Computed values

- Hf<sub>4</sub>VC<sub>3</sub>As<sub>2</sub> (space group P-3m1): GGA-PBEsol density 11.26 g/cc, formation energy with respect to competing phases 30 meV/atom, electronic DOS g(E<sub>F</sub>) 0.45 per eV per atom
- VPd5 (space group P4/mmm): r²SCAN density 11.01 g/cc, formation energy with respect to competing phases 12 meV/atom, cohesive energy (E<sub>coh</sub>) 4.41 eV atom⁻¹, electronic DOS g(E<sub>F</sub>) 0.94 per eV per atom
- Ag3Ga2P3 (space group P-4): r²SCAN+rVV10 density 6.03 g/cc, formation energy with respect to competing phases 100 meV/atom, cohesive energy (E<sub>coh</sub>) 3.44 eV atom⁻¹, electronic DOS g(E<sub>F</sub>) 0.18 per eV per atom
- OsNbO4 (space group Pc): r²SCAN density 8.59 g/cc, cohesive energy (E<sub>coh</sub>) 6.33 eV atom⁻¹, electronic DOS g(E<sub>F</sub>) 0.074 per eV per atom
- CoAl<sub>2</sub>TiO<sub>6</sub> (space group P6<sub>3</sub>mc): r²SCAN+U density 4.24 g/cc, formation energy with respect to competing phases 29 meV/atom
- BaLa3As3S (space group P4/mmm): r²SCAN density 5.52 g/cc, formation energy with respect to competing phases 114 meV/atom, cohesive energy (E<sub>coh</sub>) 5.05 eV atom⁻¹, electronic DOS g(E<sub>F</sub>) 0.04 per eV per atom
- CaNi<sub>2</sub> (space group I4<sub>1</sub>/amd): r²SCAN density 4.92 g/cc, cohesive energy (E<sub>coh</sub>) 3.78 eV atom⁻¹, electronic DOS g(E<sub>F</sub>) 0.802 per eV per atom
- CaV4CoInSi (space group Cmcm): r²SCAN density 5.47 g/cc, formation energy with respect to competing phases 55 meV/atom, cohesive energy (E<sub>coh</sub>) 4.46 eV atom⁻¹, electronic DOS g(E<sub>F</sub>) 0.73 per eV per atom
- Zn<sub>3</sub>NiS<sub>5</sub> (space group Pmn2<sub>1</sub>): r²SCAN+rVV10 density 4.25 g/cc, formation energy with respect to competing phases 37 meV/atom, cohesive energy (E<sub>coh</sub>) 3.58 eV atom⁻¹, electronic DOS g(E<sub>F</sub>) 0.06 per eV per atom
- NdPd3H4 (space group C2): r²SCAN+rVV10 density 9.00 g/cc, formation energy with respect to competing phases 14 meV/atom, electronic DOS g(E<sub>F</sub>) 0.12 per eV per atom
- Pu5AgHg2 (space group I4/mcm): r²SCAN density 13.30 g/cc, formation energy with respect to competing phases 28 meV/atom, cohesive energy (E<sub>coh</sub>) 2.69 eV atom⁻¹, electronic DOS g(E<sub>F</sub>) 1.50 per eV per atom
- Nb<sub>5</sub>MoSb<sub>2</sub> (space group P-4m2): r²SCAN density 9.26 g/cc, formation energy with respect to competing phases -3 meV/atom, cohesive energy (E<sub>coh</sub>) 5.68 eV atom⁻¹, electronic DOS g(E<sub>F</sub>) 0.38 per eV per atom
- NaRh2NbO6 (space group P63/m): r²SCAN density 6.07 g/cc, formation energy with respect to competing phases 47 meV/atom, cohesive energy (E<sub>coh</sub>) 5.31 eV atom⁻¹
- CaIrAl<sub>2</sub> (space group Cmcm): r²SCAN density 5.90 g/cc, formation energy with respect to competing phases 22 meV/atom, cohesive energy (E<sub>coh</sub>) 4.86 eV atom⁻¹, electronic DOS g(E<sub>F</sub>) 0.43 per eV per atom
- Ge<sub>2</sub>TeS (space group Pmc2<sub>1</sub>): r²SCAN+rVV10 density 5.09 g/cc, formation energy with respect to competing phases 80 meV/atom, cohesive energy (E<sub>coh</sub>) 3.52 eV atom⁻¹
- Cd<sub>5</sub>Fe<sub>18</sub>O<sub>32</sub> (space group R3m): r²SCAN+U density 5.39 g/cc, formation energy with respect to competing phases 51 meV/atom
- chromium(II) orthosilicate (space group P4<sub>2</sub>/mcm): r²SCAN+U density 3.91 g/cc, formation energy with respect to competing phases 116 meV/atom
- Zr<sub>3</sub>Ti<sub>2</sub>Fe<sub>2</sub>Pd<sub>4</sub>Sn<sub>5</sub> (space group P4<sub>2</sub>/nmc): r²SCAN density 7.97 g/cc, formation energy with respect to competing phases 21 meV/atom, cohesive energy (E<sub>coh</sub>) 4.91 eV atom⁻¹, electronic DOS g(E<sub>F</sub>) 0.14 per eV per atom
- MgIn2GeO6 (space group R3): r²SCAN+U density 6.29 g/cc
- Sn(OH)Br (space group I-4): r²SCAN+rVV10 density 4.53 g/cc, formation energy with respect to competing phases 27 meV/atom, cohesive energy (E<sub>coh</sub>) 3.59 eV atom⁻¹
- Y<sub>3</sub>B<sub>2</sub> (space group Cmmm): r²SCAN density 4.49 g/cc, formation energy with respect to competing phases 81 meV/atom, cohesive energy (E<sub>coh</sub>) 5.24 eV atom⁻¹, electronic DOS g(E<sub>F</sub>) 0.82 per eV per atom
- GaMo3O6 (space group Ia-3): r²SCAN+U density 6.40 g/cc, formation energy with respect to competing phases 113 meV/atom
- SrMnGeO<sub>5</sub> (space group P6<sub>3</sub>/mmc): r²SCAN+U density 5.15 g/cc, formation energy with respect to competing phases 117 meV/atom
- KNbSe2 (space group P63/mmc): r²SCAN density 5.26 g/cc, formation energy with respect to competing phases 31 meV/atom, cohesive energy (E<sub>coh</sub>) 4.26 eV atom⁻¹
- Mg<sub>3</sub>ZrO<sub>5</sub> (space group C2/m): r²SCAN density 4.00 g/cc, formation energy with respect to competing phases 149 meV/atom, cohesive energy (E<sub>coh</sub>) 5.86 eV atom⁻¹
- Co2Al2Si3 (space group P-1): r²SCAN density 4.26 g/cc, cohesive energy (E<sub>coh</sub>) 4.69 eV atom⁻¹, electronic DOS g(E<sub>F</sub>) 0.106 per eV per atom
- Mn<sub>3</sub>PtSb<sub>2</sub> (space group I-42d): r²SCAN density 8.44 g/cc, cohesive energy (E<sub>coh</sub>) 3.80 eV atom⁻¹, electronic DOS g(E<sub>F</sub>) 0.199 per eV per atom
- Mg3FeInN4 (space group Pbcn): r²SCAN density 4.30 g/cc, formation energy with respect to competing phases 51 meV/atom, cohesive energy (E<sub>coh</sub>) 4.01 eV atom⁻¹
- NiCoScF<sub>7</sub> (space group Pna2<sub>1</sub>): r²SCAN+U density 4.40 g/cc, formation energy with respect to competing phases 24 meV/atom
- lutetium manganite (space group P6<sub>3</sub>cm): r²SCAN+U density 7.72 g/cc, formation energy with respect to competing phases -35 meV/atom
- FeSb3O6 (space group R3c): r²SCAN+U+rVV10 density 4.63 g/cc, formation energy with respect to competing phases 114 meV/atom
- Mn<sub>2</sub>GeWO<sub>6</sub> (space group R3): r²SCAN+U density 7.17 g/cc, formation energy with respect to competing phases 124 meV/atom